Formula, Symmetry, System, Functional, Remark, Result, measured
Hf5Ti2N3, R-3m, -, PET-OMat-S (machine-learned potential), -, minimum optical phonon frequency ω_min at the Γ point (imaginary modes negative) 35.38 1/cm, -
Ga4Al3P3As4, Imm2, -, BLYP+D3(BJ), -, calculated minimum direct band gap 1.469 eV, -
Fe3As, Pm-3m, -, HSE, -, minimum optical phonon frequency ω_min at the Γ point (imaginary modes negative) 184.9 1/cm, -
HfTiRh6, P4/mmm, "(001) biaxial strain, ε = +1.2%", PBEsol+DMFT, -, largest lasting magnetic moment of any d shell in the paramagnetic regime 0.080 μ_B; maximum equal-time d-shell moment 1.553 μ_B; mass enhancement factor 1.138, -
YCrFeCoC, Pmmm, "(001) biaxial strain, ε = -4.5%", optPBE-vdW, -, average DOS within approximately ±0.2 eV of the Fermi level 0.793 states/eV per atom; spin polarization near EF -23.17 %; largest atomic spin magnetic moment 1.139 μ_B, -
ZnRhCl6, R-3, -, SevenNet-l3i5 (machine-learned potential), -, elastic constant C44 12.59 GPa; Poisson's ratio (Voigt–Reuss–Hill average) 0.304; longitudinal sound speed in the polycrystalline material 3.704 km s⁻¹; isotropic aggregate VS 1.965 km s⁻¹; ΘD (elastic) 235.2 K, -
Zn2SSe, Cm, Cm atomic arrangement with 44% mixed pairs, SCAN, doubtful: it includes the strain energy of another functional's geometry, ΔEf -0.87 eV/atom, -
Nb2MnFeIr2Al2, P-4m2, "(001) biaxial strain, ε = -0.75%", HSE, -, net magnetization 0.12 μB per atom, -
Ce2CoGe, P21/m, -, GGA-PBEsol, -, ΔEf -0.44 eV/atom, -
Au2GaSn2, Cmc21, +1.2% uniaxial strain along [010], LDA, -, average DOS within approximately ±0.2 eV of the Fermi level 0.258 states/eV per atom, -
Hf2NbSe2Te4, P3m1, -, rev-vdW-DF2, -, ΔEf -0.85 eV/atom, -
Ta4TiPt3, Cmmm, -, GAM, -, atomic volume 16.8 A^3/atom, -
Li8Pb, I4/mmm, lattice fixed to that of Li8Ge, LDA (VWN), -, average DOS within approximately ±0.2 eV of the Fermi level 0.384 states/eV per atom, -
Y2TaCo2, Immm, "(001) biaxial strain, ε = -3%", r²SCAN, -, maximum distance from Ta to its first-shell neighbors 2.415 Å; lattice strain Δd/d0 of the (001) planes 2.891 %, -
SiSn, F-43m, "+1.5% biaxial strain in the (111) plane, other dimensions held", GLLB-SC, -, hole effective mass (harmonic mean over directions) 0.099 m0, -
BaCu2S2, I4/mmm, +1.5% uniaxial strain along [110], GGA-PBEsol, without LO-TO splitting, highest optical phonon frequency at Γ 297 1/cm, -
rock-salt cadmium oxide, -, "(001) biaxial strain, ε = -1%", HSE, -, calculated VBM–CBM gap 0.86 eV, unstrained CdO (Fm-3m): optical gap 2.5 eV (direct)
Ir3Ni, P4/mmm, -, HSE, -, calculated VBM–CBM gap 0.00 eV, -
Zn5CdB2P2O14, P1, -, GLLB-SC, -, hole effective mass (harmonic mean over directions) 2.127 m0, -
Pd15AgSn4, P4/mmm, -, LDA, doubtful: it includes the strain energy of another functional's geometry, ΔEf -0.39 eV/atom, -
C6H14N4O4Te2, P-1, -, r²SCAN+D3(BJ), doubtful, hole effective mass (harmonic mean over directions) 1.426 m0, -
ScAgLi2, Fm-3m, -, GGA-PBEsol, -, minimum optical phonon frequency ω_min at the Γ point (imaginary modes negative) 115.0 1/cm, -
Y2TaNbO8, P2, lattice fixed to that of In2TaNbO8, GGA-PBEsol, -, median optical transition energy 8.122 eV, -
PbN3I, P21/m, -, HSE, -, atomic volume 21.6 A^3/atom, -